First-principles data

compound; case; method; remark; gallium-71 quadrupolar coupling C_Q [MHz]
non-crystalline InGaZnO4; Ga atom (bonded to 4 O at 1.79 to 1.90 Å), pristine structure from quench run 4; HSE06 on r²SCAN geometries; "such values missed their lab check; a learned potential made the glass"; -25.2